Relaxed structures from a DFT study of these cases:
- a Se vacancy with added 2 F near the interface of amorphous Al2O3 on monolayer WSe2
- a Se vacancy near the interface of amorphous Al2O3 on monolayer WSe2

They can include metastable forms and reference structures, such as a clean host or a free molecule. Learned potentials proposed many of the starting structures, and made any amorphous part.

A periodic cell (Al64F2H8O100Se31W16), relaxed in r2SCAN+rVV10:
221
Lattice="13.1978 0 0 0 11.4296 0 0 0 19.3007" pbc="T T T"
Se 9.87 0.808 1.337
Se 6.532 0.795 1.415
Se 8.192 9.357 1.402
Se 11.535 9.378 1.44
Se 3.252 0.795 1.497
Se 13.182 0.755 1.505
Se 1.607 3.659 1.533
Se 4.907 3.653 1.492
Se 8.242 3.681 1.45
Se 11.521 3.7 1.531
Se 3.252 6.495 1.495
Se 6.561 6.5 1.479
Se 9.856 6.528 1.504
Se 13.154 6.514 1.51
Se 1.615 9.36 1.505
Se 4.9 9.361 1.48
W 8.213 11.28 3.006
W 6.603 2.689 3.116
W 9.86 2.675 3.073
W 6.577 8.422 3.128
W 9.858 8.47 3.113
W 4.926 11.278 3.143
W 11.475 11.279 3.07
W 3.267 2.691 3.176
W 13.137 2.684 3.178
W 1.604 5.567 3.185
W 4.918 5.56 3.16
W 8.211 5.557 3.16
W 11.506 5.585 3.187
W 3.269 8.396 3.16
W 13.14 8.423 3.162
W 1.62 11.264 3.179
F 9.78 0.745 4.141
Se 3.284 0.79 4.841
Se 6.642 0.787 4.767
Se 13.101 0.768 4.796
Se 1.599 3.643 4.848
Se 4.955 3.636 4.813
Se 8.261 3.601 4.798
Se 11.459 3.634 4.813
Se 3.272 6.498 4.842
Se 6.572 6.525 4.821
Se 9.843 6.571 4.812
Se 1.611 9.347 4.821
Se 4.933 9.369 4.809
Se 8.231 9.448 4.752
Se 11.472 9.438 4.797
Se 13.146 6.525 4.857
F 10.578 1.369 6.157
H 1.577 8.366 7.28
H 1.835 11.35 7.33
H 9.734 6.269 7.484
Al 10.694 0.55 7.598
O 9.891 10.311 7.722
O 12.459 0.579 7.841
H 7.626 8.493 7.776
O 7.144 9.338 7.811
O 1.567 2.099 7.932
O 1.648 10.568 7.873
O 9.652 5.437 7.955
O 1.521 7.7 7.983
O 7.062 6.114 8.148
O 4.427 7.494 8.104
O 6.79 0.422 8.317
O 12.203 6.086 8.317
O 12.341 9.029 8.291
O 4.47 1.918 8.426
O 11.93 3.333 8.376
O 7.272 3.373 8.364
Al 8.242 10.909 8.442
O 9.3 1.075 8.468
Al 13.127 2.15 8.515
O 4.591 4.713 8.538
Al 5.512 8.927 8.52
O 4.403 10.287 8.639
Al 5.572 3.272 8.748
Al 13.043 7.462 8.726
Al 13.156 10.601 8.739
Al 8.14 4.956 8.836
Al 11.141 4.798 8.855
Al 5.559 6.296 8.914
Al 5.242 0.396 9.019
Al 2.924 7.339 9.018
Al 10.785 9.554 9.048
Al 2.792 1.989 9.1
Al 8.47 2.354 9.206
Al 2.642 10.268 9.42
O 9.519 3.728 9.577
O 2.447 5.855 9.809
O 6.114 7.989 9.852
O 10.053 8.276 9.929
O 11.674 10.869 9.884
O 2.898 0.473 10.061
O 0.966 10.045 10.104
Al 3.751 4.625 10.174
O 3.104 8.634 10.238
O 8.545 10.461 10.16
O 0.138 1.724 10.286
O 2.635 3.196 10.419
O 0.23 7.424 10.499
O 5.469 3.353 10.563
O 7.9 1.742 10.722
O 7.775 5.023 10.683
O 10.854 5.522 10.678
O 5.068 5.891 10.665
O 5.293 0.588 10.766
Al 1.173 5.992 11.108
Al 12.124 0.671 11.184
Al 8.764 8.955 11.156
O 0.25 4.461 11.292
Al 9.427 4.466 11.271
Al 10.937 7.274 11.316
Al 8.748 0.28 11.485
Al 1.075 2.795 11.522
Al 5.948 7.67 11.538
Al 0.15 9.238 11.455
Al 6.303 1.792 11.602
Al 6.192 4.733 11.601
Al 3.71 0.568 11.7
O 10.422 0.923 11.728
O 11.673 8.83 11.89
O 9.288 7.432 11.981
Al 3.165 8.603 12.031
O 7.114 8.909 12.056
O 10.624 3.48 12.193
Al 11.913 4.722 12.202
O 12.849 10.841 12.334
O 2.246 6.225 12.443
O 3.786 10.317 12.433
O 9.27 10.075 12.55
O 7.253 0.395 12.618
O 2.08 0.988 12.595
O 1.495 8.844 12.6
O 12.754 1.857 12.707
O 6.784 3.285 12.68
O 6.633 6.346 12.66
O 11.86 6.457 12.711
O 4.586 7.783 12.679
O 4.523 1.866 12.824
O 2.003 3.458 13.072
O 4.704 4.763 13.063
O 8.934 5.108 13.147
Al 8.297 6.75 13.176
Al 11.021 9.998 13.163
Al 10.792 1.931 13.264
Al 0.523 0.514 13.521
Al 7.595 9.666 13.624
Al 2.84 5.13 13.698
O 8.925 2.207 13.827
Al 5.211 6.461 13.838
Al 2.95 1.956 13.919
Al 8.135 3.769 13.9
O 12.414 4.282 13.853
Al 5.399 3.212 13.951
O 11.002 0.081 14.129
Al 7.717 0.993 14.192
Al 4.149 10.364 14.158
Al 12.003 7.098 14.326
Al 1.379 8.994 14.332
Al 0.69 3.561 14.373
O 8.104 8.027 14.388
O 11.16 8.703 14.478
O 5.779 9.957 14.66
O 0.706 10.571 14.777
O 3.542 0.452 14.9
O 1.164 1.885 14.895
O 6.754 4.319 14.888
O 3.764 6.207 14.855
O 3.079 9.103 14.895
O 8.138 10.862 14.85
O 6.343 1.807 14.968
O 11.181 2.336 15.036
O 3.872 3.189 14.986
O 1.614 4.934 15.023
O 0.412 7.671 14.996
Al 11.421 4.083 15.346
O 11.317 5.968 15.515
O 6.056 6.946 15.495
Al 10.85 0.672 15.799
O 9.617 4.213 15.944
Al 7.773 7.647 16.13
Al 10.774 8.966 16.212
O 13.02 3.648 16.256
O 9.154 1.215 16.447
Al 4.593 6.443 16.371
Al 5.974 10.159 16.431
O 12.46 0.559 16.617
Al 6.826 4.728 16.585
O 9.616 7.725 16.605
O 10.138 10.499 16.645
Al 0.414 10.605 16.598
Al 8.444 10.921 16.597
Al 3.428 0.532 16.67
Al 6.289 1.776 16.737
Al 0.504 1.893 16.674
Al 3.836 3.495 16.739
Al 1.112 4.854 16.7
Al 9.875 5.953 16.703
Al 3.241 8.976 16.704
Al 0.402 7.837 16.814
O 7.983 5.991 16.938
O 7.38 9.221 16.875
Al 9.161 2.848 17.008
O 5.053 4.811 17.025
O 12.369 9.098 16.97
O 4.28 10.4 17.015
O 6.801 0.162 17.132
O 1.726 0.538 17.129
O 1.561 9.198 17.069
O 4.54 1.886 17.205
O 7.353 3.126 17.284
O 2.244 3.676 17.37
O 3.948 7.611 17.404
O 0.603 6.29 17.501
H 11.698 5.789 18.145
O 10.422 2.91 18.218
O 10.773 5.505 18.164
H 12.034 2.487 18.345
H 10.627 3.876 18.348
O 13.031 2.31 18.406
H 0.254 3.057 18.856

A periodic cell (Al64F2H8O100Se31W16), relaxed in r2SCAN+rVV10:
221
Lattice="13.1978 0 0 0 11.4296 0 0 0 19.3007" pbc="T T T"
Se 9.859 0.819 1.344
Se 6.521 0.807 1.421
Se 8.181 9.369 1.409
Se 11.524 9.389 1.447
Se 3.241 0.807 1.503
Se 13.17 0.766 1.511
Se 1.596 3.67 1.54
Se 4.895 3.665 1.498
Se 8.23 3.693 1.457
Se 11.509 3.711 1.537
Se 3.24 6.507 1.501
Se 6.55 6.512 1.486
Se 9.845 6.539 1.511
Se 13.142 6.525 1.517
Se 1.604 9.371 1.511
Se 4.889 9.373 1.486
W 8.201 11.291 3.012
W 6.592 2.701 3.122
W 9.848 2.686 3.08
W 6.566 8.434 3.134
W 9.847 8.481 3.12
W 4.915 11.29 3.149
W 11.464 11.291 3.077
W 3.256 2.702 3.182
W 13.126 2.695 3.184
W 1.593 5.579 3.191
W 4.907 5.571 3.166
W 8.2 5.569 3.167
W 11.495 5.595 3.194
W 3.259 8.408 3.166
W 13.129 8.434 3.169
W 1.609 11.275 3.185
F 9.767 0.758 4.148
Se 3.272 0.801 4.847
Se 6.631 0.799 4.773
Se 13.091 0.779 4.803
Se 4.944 3.647 4.82
Se 8.249 3.613 4.804
Se 11.447 3.644 4.82
Se 3.261 6.51 4.848
Se 6.56 6.537 4.828
Se 9.831 6.582 4.818
Se 1.6 9.358 4.827
Se 4.922 9.38 4.815
Se 11.461 9.449 4.804
Se 8.22 9.46 4.758
Se 1.588 3.654 4.854
Se 13.135 6.537 4.863
F 10.575 1.37 6.163
H 1.569 8.385 7.3
H 1.835 11.342 7.334
H 9.728 6.272 7.489
Al 10.69 0.553 7.606
O 9.886 10.315 7.73
O 12.455 0.582 7.849
H 7.622 8.495 7.784
O 7.139 9.34 7.82
O 1.562 2.103 7.94
O 1.644 10.566 7.883
O 9.646 5.44 7.962
O 1.514 7.704 7.988
O 4.422 7.496 8.111
O 7.056 6.117 8.155
O 6.784 0.424 8.325
O 12.198 6.088 8.325
O 12.335 9.033 8.299
O 4.465 1.919 8.434
O 11.924 3.335 8.383
O 7.267 3.375 8.372
Al 8.237 10.913 8.45
O 9.295 1.079 8.474
Al 13.123 2.153 8.522
O 4.585 4.714 8.545
Al 5.507 8.928 8.529
O 4.398 10.288 8.649
Al 13.036 7.465 8.733
Al 13.151 10.604 8.748
Al 5.568 3.273 8.756
Al 8.134 4.96 8.844
Al 11.135 4.801 8.863
Al 5.553 6.298 8.922
Al 5.237 0.398 9.028
Al 2.917 7.342 9.023
Al 2.787 1.991 9.108
Al 10.78 9.558 9.056
Al 8.466 2.357 9.214
Al 2.637 10.269 9.432
O 9.514 3.733 9.585
O 2.439 5.858 9.813
O 6.108 7.99 9.861
O 10.048 8.28 9.937
O 11.669 10.873 9.892
O 2.893 0.475 10.069
O 0.96 10.049 10.114
Al 3.742 4.629 10.179
O 3.096 8.634 10.247
O 8.542 10.465 10.168
O 0.133 1.728 10.294
O 2.63 3.199 10.426
O 0.222 7.428 10.507
O 5.466 3.353 10.57
O 7.895 1.746 10.729
O 7.769 5.026 10.69
O 10.849 5.526 10.687
O 5.06 5.891 10.672
O 5.288 0.59 10.775
Al 1.167 5.997 11.114
Al 12.119 0.676 11.192
Al 8.76 8.959 11.164
O 0.246 4.466 11.3
Al 9.421 4.47 11.279
Al 10.932 7.279 11.324
Al 8.743 0.284 11.493
Al 1.07 2.799 11.53
Al 5.943 7.675 11.547
Al 0.143 9.243 11.464
Al 6.298 1.797 11.608
Al 6.186 4.736 11.608
Al 3.705 0.569 11.709
O 10.417 0.927 11.736
O 11.666 8.835 11.899
O 9.283 7.436 11.989
Al 3.155 8.597 12.041
O 7.109 8.914 12.063
O 10.618 3.484 12.2
Al 11.907 4.727 12.21
O 12.843 10.846 12.343
O 2.245 6.235 12.446
O 3.777 10.318 12.44
O 7.248 0.4 12.626
O 2.074 0.993 12.603
O 1.486 8.848 12.609
O 9.265 10.079 12.558
O 12.749 1.862 12.715
O 6.779 3.289 12.688
O 6.628 6.349 12.666
O 11.855 6.462 12.719
O 4.582 7.787 12.688
O 4.517 1.87 12.832
O 1.998 3.464 13.078
O 4.699 4.766 13.071
O 8.929 5.112 13.153
Al 8.292 6.755 13.183
Al 11.015 10.004 13.172
Al 10.787 1.935 13.272
Al 0.518 0.519 13.529
Al 7.589 9.671 13.632
Al 2.835 5.136 13.703
O 8.92 2.211 13.834
Al 5.207 6.464 13.846
Al 2.945 1.96 13.927
Al 8.13 3.773 13.909
O 12.409 4.287 13.86
Al 5.394 3.215 13.959
O 10.996 0.086 14.138
Al 7.712 0.997 14.2
Al 4.143 10.366 14.164
Al 11.997 7.103 14.334
Al 1.372 9 14.341
Al 0.685 3.566 14.38
O 8.097 8.031 14.395
O 11.154 8.708 14.487
O 5.773 9.961 14.667
O 0.7 10.577 14.786
O 3.536 0.454 14.907
O 1.159 1.891 14.902
O 6.748 4.324 14.896
O 3.759 6.211 14.862
O 3.072 9.106 14.903
O 8.132 10.866 14.858
O 6.338 1.812 14.975
O 11.175 2.341 15.044
O 3.867 3.193 14.994
O 1.608 4.94 15.028
O 0.406 7.677 15.005
Al 11.415 4.088 15.352
O 11.31 5.973 15.522
O 6.05 6.949 15.504
Al 10.845 0.678 15.807
O 9.61 4.218 15.949
Al 7.767 7.652 16.138
Al 10.768 8.972 16.22
O 13.015 3.654 16.262
Al 4.587 6.447 16.378
Al 5.968 10.164 16.438
O 9.148 1.22 16.453
O 12.456 0.566 16.625
Al 6.82 4.733 16.592
O 9.61 7.73 16.612
Al 0.408 10.612 16.607
Al 8.439 10.926 16.605
Al 3.423 0.536 16.677
Al 6.283 1.781 16.745
Al 0.501 1.9 16.682
Al 3.83 3.499 16.746
Al 1.106 4.86 16.705
Al 9.869 5.958 16.71
Al 3.235 8.98 16.712
O 10.133 10.505 16.654
Al 0.396 7.843 16.823
O 7.977 5.995 16.946
O 7.374 9.226 16.882
Al 9.155 2.854 17.014
O 5.046 4.815 17.032
O 12.363 9.104 16.979
O 4.274 10.404 17.023
O 6.796 0.167 17.14
O 1.721 0.543 17.137
O 1.555 9.204 17.078
O 4.534 1.89 17.212
O 7.347 3.131 17.291
O 2.237 3.679 17.374
O 3.941 7.614 17.412
O 0.598 6.295 17.509
O 10.415 2.916 18.224
O 10.767 5.51 18.172
H 11.692 5.793 18.151
O 13.027 2.318 18.413
H 12.03 2.494 18.352
H 10.62 3.881 18.355
H 0.249 3.066 18.864

A periodic cell (Al64F2H8O100Se31W16, charge +1, net moment 1 μB), relaxed in r2SCAN+rVV10:
221
Lattice="13.1978 0 0 0 11.4296 0 0 0 19.3007" pbc="T T T"
Se 9.852 0.834 1.346
Se 6.52 0.821 1.426
Se 8.18 9.378 1.41
Se 3.247 0.823 1.5
Se 13.167 0.777 1.508
Se 4.894 3.675 1.505
Se 8.23 3.7 1.457
Se 11.511 3.72 1.548
Se 3.249 6.52 1.499
Se 6.552 6.521 1.497
Se 13.144 6.528 1.524
Se 9.837 6.55 1.511
Se 1.604 9.382 1.515
Se 4.889 9.384 1.49
Se 11.525 9.404 1.451
Se 1.595 3.684 1.553
W 8.197 11.297 3.015
W 6.594 2.718 3.13
W 9.849 2.699 3.085
W 6.565 8.45 3.14
W 9.853 8.494 3.123
W 11.455 11.31 3.079
W 3.251 2.712 3.191
W 13.122 2.685 3.193
W 1.614 5.602 3.199
W 4.905 5.579 3.174
W 8.202 5.566 3.175
W 11.474 5.62 3.199
W 3.256 8.417 3.17
W 13.126 8.432 3.172
W 1.622 11.297 3.182
W 4.912 11.301 3.152
F 9.756 0.774 4.15
Se 6.63 0.81 4.777
Se 13.093 0.779 4.804
Se 8.249 3.619 4.819
Se 4.942 3.656 4.828
Se 11.446 3.653 4.824
Se 6.563 6.547 4.832
Se 9.823 6.597 4.828
Se 1.599 9.375 4.821
Se 4.921 9.393 4.82
Se 8.22 9.472 4.766
Se 11.462 9.463 4.804
Se 3.275 0.811 4.856
Se 1.585 3.667 4.857
Se 3.269 6.527 4.862
Se 13.132 6.543 4.866
F 10.649 1.33 6.146
H 1.947 11.14 7.332
H 9.754 6.288 7.523
H 1.56 8.515 7.469
Al 10.725 0.524 7.605
O 9.91 10.289 7.715
O 12.498 0.533 7.833
H 7.637 8.413 7.824
O 7.161 9.263 7.83
O 1.579 2.074 7.913
O 9.658 5.427 7.937
O 1.509 7.662 7.939
O 1.696 10.425 7.933
O 7.055 6.091 8.127
O 4.436 7.443 8.094
O 6.776 0.345 8.278
O 7.298 3.344 8.335
O 12.213 6.04 8.283
O 12.356 9.006 8.303
O 9.299 1.06 8.422
O 4.482 1.857 8.4
O 11.931 3.289 8.357
Al 8.253 10.88 8.433
Al 13.146 2.118 8.512
O 4.607 4.647 8.483
Al 5.53 8.862 8.546
Al 5.596 3.209 8.717
Al 13.037 7.424 8.714
O 4.415 10.202 8.728
Al 11.143 4.762 8.845
Al 8.142 4.942 8.818
Al 13.184 10.571 8.769
Al 5.556 6.242 8.919
Al 5.246 0.339 9.027
Al 2.911 7.255 8.964
Al 2.802 1.922 9.081
Al 10.798 9.54 9.053
Al 8.508 2.346 9.192
O 9.542 3.726 9.565
Al 2.676 10.168 9.553
O 2.412 5.758 9.734
O 6.109 7.914 9.879
O 10.063 8.26 9.925
O 11.681 10.863 9.883
O 2.909 0.427 10.056
Al 3.746 4.547 10.101
O 0.968 10.01 10.15
O 8.57 10.456 10.152
O 0.148 1.689 10.279
O 3.047 8.459 10.274
O 2.65 3.134 10.402
O 5.498 3.316 10.528
O 0.206 7.361 10.488
O 4.996 5.815 10.634
O 7.921 1.733 10.695
O 7.773 5.01 10.657
O 10.869 5.515 10.673
O 5.312 0.597 10.756
Al 1.147 5.918 11.023
Al 12.121 0.669 11.188
Al 8.786 8.96 11.163
O 0.262 4.413 11.305
Al 9.429 4.472 11.263
Al 10.95 7.267 11.317
Al 8.755 0.277 11.483
Al 1.115 2.715 11.54
Al 0.141 9.243 11.498
Al 6.322 1.802 11.569
Al 6.177 4.734 11.566
Al 5.94 7.756 11.581
Al 3.73 0.558 11.697
O 10.423 0.925 11.728
O 11.666 8.83 11.893
O 9.296 7.437 11.981
Al 2.969 8.038 12.041
O 7.122 8.958 12.055
O 10.616 3.481 12.19
Al 11.914 4.711 12.202
O 2.306 6.297 12.342
O 3.766 10.368 12.407
O 12.842 10.842 12.355
O 2.035 1.082 12.545
O 7.264 0.415 12.607
O 6.634 6.367 12.622
O 1.46 8.788 12.629
O 9.278 10.086 12.553
O 12.733 1.858 12.701
O 6.782 3.295 12.658
O 11.87 6.453 12.717
O 4.576 7.761 12.713
O 4.512 1.897 12.815
O 2.022 3.517 13.065
O 4.707 4.771 13.056
O 8.931 5.117 13.131
Al 8.297 6.759 13.168
Al 11.021 10.012 13.17
Al 10.793 1.938 13.269
Al 0.512 0.54 13.526
Al 7.582 9.689 13.636
Al 2.876 5.122 13.689
O 8.925 2.225 13.839
Al 5.252 6.439 13.849
Al 2.958 1.967 13.905
Al 5.393 3.208 13.93
Al 8.12 3.777 13.868
O 12.411 4.281 13.852
O 10.997 0.097 14.138
Al 4.136 10.341 14.087
Al 7.711 1.012 14.18
Al 12.012 7.115 14.328
Al 1.382 9.033 14.349
Al 0.703 3.599 14.367
O 8.095 8.036 14.381
O 11.167 8.718 14.482
O 5.776 9.964 14.639
O 3.775 6.214 14.84
O 0.708 10.607 14.785
O 3.53 0.453 14.871
O 1.162 1.918 14.88
O 6.753 4.346 14.865
O 3.076 9.109 14.907
O 8.134 10.889 14.853
O 6.339 1.83 14.956
O 11.185 2.35 15.048
O 3.864 3.216 14.976
O 1.604 4.999 14.991
O 0.416 7.703 15.013
Al 11.426 4.099 15.349
O 11.335 5.987 15.526
O 6.065 6.942 15.502
Al 10.847 0.689 15.807
O 9.646 4.239 15.976
Al 7.781 7.666 16.131
Al 10.778 8.988 16.213
O 13.04 3.68 16.255
Al 4.587 6.462 16.368
Al 5.97 10.185 16.405
O 9.163 1.236 16.474
Al 3.428 0.548 16.636
O 12.458 0.583 16.631
Al 6.829 4.759 16.564
O 9.621 7.746 16.606
O 10.134 10.516 16.65
Al 0.417 10.635 16.607
Al 8.441 10.944 16.599
Al 6.287 1.801 16.725
Al 0.497 1.918 16.658
Al 3.842 3.52 16.73
Al 1.123 4.906 16.681
Al 9.889 5.975 16.713
Al 3.243 9.002 16.705
Al 0.403 7.871 16.824
O 7.993 6.01 16.942
O 7.373 9.242 16.868
Al 9.162 2.874 17.018
O 5.059 4.832 17.02
O 12.369 9.129 16.983
O 4.283 10.424 17.015
O 6.797 0.186 17.125
O 1.729 0.578 17.122
O 1.563 9.233 17.09
O 4.536 1.906 17.189
O 7.351 3.153 17.271
O 2.261 3.748 17.367
O 3.937 7.624 17.404
O 0.601 6.322 17.515
H 11.72 5.816 18.131
O 10.788 5.558 18.194
H 12.031 2.518 18.343
O 10.4 2.95 18.262
O 13.03 2.352 18.411
H 10.611 3.917 18.369
H 0.238 3.147 18.787

A periodic cell (Al64F2H8O100Se31W16, charge +1, net moment 1 μB), relaxed in r2SCAN+rVV10:
221
Lattice="13.1978 0 0 0 11.4296 0 0 0 19.3007" pbc="T T T"
Se 1.083 1.001 1.448
Se 7.637 1.008 1.429
Se 10.945 1.01 1.353
Se 9.28 9.588 1.419
Se 12.615 9.578 1.425
Se 4.333 1.016 1.474
Se 2.686 3.868 1.495
Se 5.997 3.867 1.494
Se 9.293 3.909 1.497
Se 12.565 3.937 1.516
Se 1.039 6.725 1.503
Se 4.34 6.705 1.482
Se 7.653 6.716 1.478
Se 10.95 6.748 1.515
Se 2.69 9.573 1.479
Se 5.988 9.573 1.452
W 9.316 0.075 3.04
W 12.596 0.068 3.032
W 2.693 0.054 3.149
W 5.989 0.057 3.117
W 1.008 2.903 3.144
W 7.678 2.893 3.142
W 10.934 2.879 3.078
W 4.349 8.622 3.132
W 7.656 8.636 3.123
W 10.941 8.679 3.123
W 4.342 2.917 3.159
W 2.692 5.764 3.166
W 5.997 5.773 3.158
W 9.297 5.794 3.176
W 12.592 5.798 3.196
W 1.025 8.641 3.151
F 11.011 0.971 4.151
Se 0.977 0.996 4.784
Se 4.354 1 4.815
Se 7.688 0.977 4.764
Se 2.668 3.846 4.827
Se 9.335 3.825 4.806
Se 12.535 3.815 4.819
Se 6.015 3.856 4.818
Se 1.045 6.737 4.839
Se 4.35 6.721 4.82
Se 7.645 6.747 4.827
Se 10.937 6.784 4.84
Se 2.701 9.573 4.806
Se 5.996 9.589 4.781
Se 9.303 9.656 4.757
Se 12.561 9.666 4.784
F 10.077 1.347 6.179
H 1.536 11.24 7.259
H 1.262 8.484 7.427
H 9.432 6.306 7.544
Al 10.375 0.526 7.604
O 9.582 10.28 7.724
O 12.156 0.545 7.755
H 7.339 8.423 7.849
O 6.864 9.273 7.834
O 1.336 10.479 7.826
O 1.264 2.084 7.908
O 9.347 5.438 7.944
O 1.216 7.693 7.988
O 6.744 6.069 8.12
O 4.121 7.456 8.106
O 6.482 0.368 8.267
O 11.608 3.293 8.329
O 11.921 6.029 8.29
O 12.02 8.979 8.276
O 4.167 1.88 8.405
O 6.973 3.331 8.355
O 9.007 1.023 8.531
Al 12.82 2.111 8.479
O 4.283 4.668 8.527
Al 5.216 8.881 8.534
Al 7.936 10.867 8.452
O 4.099 10.242 8.612
Al 5.271 3.23 8.745
Al 12.737 7.418 8.725
Al 12.835 10.564 8.7
Al 10.83 4.765 8.846
Al 7.832 4.925 8.822
Al 5.249 6.249 8.909
Al 4.94 0.354 8.989
Al 2.617 7.299 9.02
Al 10.473 9.515 9.045
Al 2.486 1.952 9.081
Al 8.17 2.324 9.215
Al 2.334 10.221 9.402
O 9.222 3.704 9.555
O 2.134 5.814 9.799
O 11.366 10.857 9.834
O 5.815 7.93 9.854
O 9.739 8.233 9.92
O 2.584 0.427 10.031
O 0.65 9.995 10.062
O 13.018 1.685 10.248
Al 3.438 4.581 10.166
O 2.803 8.601 10.229
O 8.222 10.412 10.165
O 2.325 3.15 10.406
O 13.109 7.373 10.496
O 5.159 3.307 10.554
O 4.984 0.542 10.737
O 7.583 1.707 10.72
O 7.466 4.979 10.668
O 10.554 5.483 10.662
O 4.755 5.842 10.659
Al 0.861 5.942 11.105
Al 11.816 0.632 11.163
Al 8.447 8.904 11.154
Al 9.122 4.433 11.263
O 13.136 4.409 11.282
Al 10.631 7.229 11.312
Al 13.045 9.196 11.434
Al 8.433 0.238 11.478
Al 0.763 2.743 11.507
Al 5.638 7.614 11.54
Al 5.984 1.744 11.596
Al 5.881 4.684 11.596
Al 3.404 0.519 11.676
O 10.112 0.874 11.713
O 11.365 8.79 11.871
O 8.979 7.379 11.972
Al 2.866 8.568 12.02
O 6.8 8.854 12.057
O 10.315 3.433 12.178
Al 11.608 4.669 12.203
O 12.558 10.8 12.293
O 1.93 6.158 12.444
O 3.487 10.272 12.418
O 8.955 10.021 12.547
O 6.936 0.349 12.606
O 1.778 0.936 12.571
O 1.192 8.791 12.577
O 12.453 1.81 12.681
O 6.474 3.237 12.673
O 6.322 6.291 12.657
O 11.546 6.404 12.709
O 4.271 7.73 12.674
O 4.223 1.814 12.806
O 1.695 3.4 13.062
O 4.395 4.71 13.062
O 8.626 5.056 13.138
Al 10.482 1.877 13.25
Al 7.988 6.699 13.17
Al 10.699 9.931 13.156
Al 0.22 0.452 13.494
Al 7.281 9.608 13.625
Al 2.529 5.069 13.7
O 8.618 2.151 13.821
Al 4.896 6.408 13.836
Al 2.649 1.898 13.898
Al 5.092 3.161 13.948
Al 7.824 3.712 13.883
O 12.107 4.226 13.858
O 10.7 0.018 14.105
Al 3.846 10.306 14.145
Al 7.402 0.94 14.18
Al 11.695 7.026 14.329
Al 1.073 8.921 14.311
Al 0.385 3.494 14.36
O 7.798 7.972 14.386
O 10.85 8.631 14.466
O 5.473 9.898 14.653
O 0.396 10.497 14.75
O 7.824 10.813 14.844
O 3.239 0.396 14.879
O 0.847 1.814 14.873
O 6.453 4.258 14.888
O 3.451 6.146 14.858
O 2.771 9.045 14.882
O 6.033 1.753 14.964
O 10.878 2.268 15.025
O 3.559 3.131 14.978
O 1.303 4.859 15.031
O 0.11 7.599 14.986
Al 11.119 4.014 15.353
O 11.018 5.902 15.533
O 5.743 6.895 15.49
Al 10.537 0.596 15.777
O 9.324 4.147 15.96
Al 7.461 7.585 16.125
Al 10.461 8.892 16.199
O 12.713 3.561 16.279
Al 4.288 6.38 16.371
Al 5.667 10.1 16.424
O 8.857 1.147 16.451
Al 3.123 0.471 16.646
O 12.145 0.461 16.588
Al 0.179 1.788 16.634
Al 6.527 4.655 16.585
O 9.304 7.655 16.604
O 9.826 10.427 16.624
Al 0.103 10.516 16.57
Al 8.135 10.858 16.589
Al 5.986 1.717 16.733
Al 3.526 3.44 16.731
Al 0.798 4.783 16.707
Al 9.56 5.885 16.708
Al 2.931 8.911 16.692
Al 0.089 7.758 16.804
O 7.669 5.928 16.937
O 7.073 9.162 16.872
Al 8.878 2.776 17.013
O 4.754 4.746 17.025
O 12.056 9.019 16.958
O 3.971 10.338 17.005
O 6.492 0.103 17.136
O 1.42 0.458 17.097
O 1.249 9.12 17.068
O 4.231 1.827 17.194
O 7.065 3.058 17.293
O 1.952 3.643 17.4
O 3.635 7.547 17.404
O 0.264 6.214 17.51
O 10.179 2.823 18.202
O 10.428 5.438 18.195
H 11.353 5.723 18.151
H 11.755 2.342 18.323
H 10.375 3.792 18.331
O 12.75 2.136 18.405
H 13.162 2.936 18.763
